Calculations on a H substitutional on N (HN) (next to 2 Nb and 4 Ta) in Nb$_{2}$TaN$_{3}$ (No. 11) (1/12 substitution) with r²SCAN yield a substitution energy of 3.60 eV.

With HSE06, we obtain for a Mg substitutional on In (MgIn) (site 4 of 6) in In$_{6}$PAs$_{4}$Sb (No. 156) (1/18 substitution) (remark: doubtful) a net spin moment of the cell of 0.000 μB and a largest spin moment on one atom of 0.000 μB.